BEEF-vdW on rev-vdW-DF2 geometries run on bare wurtzite ZnO(10-10), ordered monolayer of the phosphonic acid C2H7O3P (R-PO(OH)2 → RPO3H* + H*, R = ethyl, H* on a surface anion), 2.98 molecules per nm², 1 per cell (remark: this kind of calculation missed its lab check; such changes were mostly too negative) finished: Φ_coated − Φ_uncoated (step in E_vac at zero band bending) = -0.47 eV
optB88-vdW on rev-vdW-DF2 geometries run on (111) face of bare rhodium, ordered monolayer of the phosphonic acid C4H11O3P (R-PO(OH)2 → RPO3* + H2, R = butyl), molecules packed at 4.6 per nm², 2 to a cell (remark: this kind of calculation missed its lab check; such changes were mostly too negative; noisy by about 0.05 eV) finished: ΔWF upon coating = -1.11 eV
rev-vdW-DF2 run on bare CoSi2(111), ending in a Si-Co-Si trilayer, ordered monolayer of the amine C8H19N (R-NH2 → RNH2*, R = octyl), molecules packed at 4.1 per nm², 2 to a cell (remark: this kind of calculation missed its lab check; such changes were mostly too negative; not every molecule is bonded to the surface) finished: ΔWF upon coating = -2.41 eV
optB88-vdW on rev-vdW-DF2 geometries run on (0001) face of bare rhenium, ordered monolayer of the amine C4H11N (R-NH2 → RNH2*, R = butyl), molecules packed at 3.81 per nm², 1 to a cell (remark: this kind of calculation missed its lab check; such changes were mostly too negative; noisy by about 0.05 eV) finished: ΔWF upon coating = -2.67 eV